Simulation summary

Task: estimate the HSE06 (VASP, on relaxed structures) result for Si diffusion across the Si³⁺-O-Si⁴⁺ bridge with its Si³⁺ replaced by N at the SiO2/Si(110) interface (model A, site 1, Si-O-Si bond angle 125°, strain -0.1%).
Answer: total-energy change for the migration step 4.12 eV and activation energy for migration 4.12 eV

Task: estimate the r2SCAN result for Al for Si in the film (site 7, with 6 Ti and 2 Si as neighbours) at a contact of amorphous Ti0.50Si0.50 on Si, sample 1.
Answer: dopant-induced volume change ΔV 2.19 Å³, residual energy E_res after removing the dopant 0.00042 eV and unsigned residual change in volume following dopant removal 0.17 Å³

Q: What does PET-MAD (a learned potential) give for the carbon diffusion step along Ge-Si⁴⁺-O (Ge replacing O, around 7, 128° and 145° Si-O-Si angles) in model A of the -0.1%-strained Si(110)–SiO2 boundary?
A: The E_f (relative to the atom in c-Si) is -1.04 eV and the total-energy change for the migration step is 4.14 eV.

Task: estimate the PET-OMATPES (a learned potential) result for a Σ17(410) grain boundary in Co, second form, with S in hole 1 and B in hole 2.
Answer: E_seg per defect -1.54 eV, grain-boundary energy γ_GB -0.219 J/m² and excess volume per unit grain boundary area 0.915 Å

Q: What does r2SCAN (our DFT code, four layers) give for O/Pt(111) (ε = +7%)?
A: The O chemisorption energy at 1/4 ML is -1.78 eV, the O adsorption energy (θ = 1/4 → 1/2 ML) is -1.40 eV, the adsorption energy of oxygen on increasing the coverage from 1/2 to 1 ML is -0.41 eV and the change in surface work function upon adsorption of 1/4 ML is 0.14 eV.

Q: What does PET-MAD (a learned potential) give for oxygen on a monolayer of Al on Ti on Pt(111) at -0.5% strain?
A: The O chemisorption energy at 1/4 ML is -5.41 eV, the O adsorption energy (θ = 1/4 → 1/2 ML) is -5.49 eV, the adsorption energy of oxygen on increasing the coverage from 1/2 to 1 ML is -5.99 eV and the wavenumber of the perpendicular mode of adsorbed O at 1/4 ML is 395 cm⁻¹.

Q: What does HSE06 give for the Si atom jump along Si(0)–Si(2+)–O (entry 38, d(Si–Si) = 2.34 Å, θ(Si–O–Si) = 143°) in Si(001)/SiO2 interface model A?
A: The E_f (relative to the atom in c-Si) is 4.20 eV, the total-energy change for the migration step is 1.07 eV and the activation energy for migration is 1.24 eV.

Q: What does r2SCAN (VASP, on a learned potential's structure, coarse mesh) give for a Σ9(114) boundary in copper with sulfur replacing the host atom at the tightly packed site?
A: The E_seg per defect is -0.0264 eV.